Computed values

At the DFT-LDA level, a (010) slab of Ga₂SeTe₂ in Cc, no. 9 (film 14.0 angstroms in thickness) (remark: doubtful: it includes the strain energy of another functional's geometry) shows a surface energy of 0.50 J/m2. According to HSE, a (010) slab of ordered Mg₀.₂Cd₀.₈Se in Cm, no. 8 (film 4.3 angstroms in thickness) has a surface energy of 0.28 J/m2. According to GGA-PBEsol, the (010) surface of FeBi2SnO6 in P21/c (12.0 Å film) has a surface energy of 0.69 J/m2. According to SevenNet-0 (machine-learned potential), a (110) slab of Zr₄NiZn₃ in P4/mmm, no. 123 (film 4.6 angstroms in thickness) has a surface energy of 1.33 J/m2. According to MEAM (force field), the (11-20) surface of Mn2Fe2Co in R3m (4.8 Å film) has a surface energy of 1.93 J/m2. At the PET-MAD-S 1.6 (machine-learned potential) level, a (112̄0) slab of RuCu₂Al₆ in P3̄m1, no. 164 (film 8.1 angstroms in thickness) shows a surface energy of 1.47 J/m2. According to HSEsol, the (010) surface of TaSiC2 in Cm (8.1 Å film) (remark: doubtful: it includes the strain energy of another functional's geometry) has a surface energy of 2.20 J/m2. At the r2SCAN+rVV10 level, a (110) slab of Zr₂Co₂Sn in Cmmm, no. 65 (film 14.9 angstroms in thickness) shows a surface energy of 2.14 J/m2. At the r²SCAN level, a (100) slab of Cd₄ZnS₄Te in I4̄m2, no. 119 (film 4.1 angstroms in thickness) shows a surface energy of 0.34 J/m2. At the GAM level, a (112̄0) slab of Zr₂Ga in P6₃/mmc, no. 194 (film 9.6 angstroms in thickness) (remark: doubtful: it includes the strain energy of another functional's geometry) shows a surface energy of 1.96 J/m2. According to GGA-PBEsol, a (010) slab of Cu₂GeS₃ in Imm2, no. 44 (film 11.0 angstroms in thickness) has a surface energy of 0.39 J/m2. According to AM05, a (100) slab of Au₂Cu₁₃ in P1̄, no. 2 (film 10.7 angstroms in thickness) (remark: doubtful: it includes the strain energy of another functional's geometry) has a surface energy of 2.14 J/m2. According to DFT-LDA, a (111) slab of Sc₂Ir₆B in Fm3̄m, no. 225 (film 18.4 angstroms in thickness) (remark: doubtful: it includes the strain energy of another functional's geometry) has a surface energy of 2.82 J/m2. At the PET-OMAD-S (machine-learned potential) level, a (100) slab of ordered W₀.₂₅Mo₀.₇₅C in Pmn2₁, no. 31 (film 5.8 angstroms in thickness) shows a surface energy of 3.65 J/m2. At the r²SCAN level, a (001) slab of CaIr₄Si₂ in P4₂/mnm, no. 136 (film 9.6 angstroms in thickness) shows a surface energy of 2.26 J/m2. At the HSE level, a (110) slab of TiTaNbRh in P4mm, no. 99 (film 9.0 angstroms in thickness) (remark: doubtful: it includes the strain energy of another functional's geometry) shows a surface energy of 2.45 J/m2.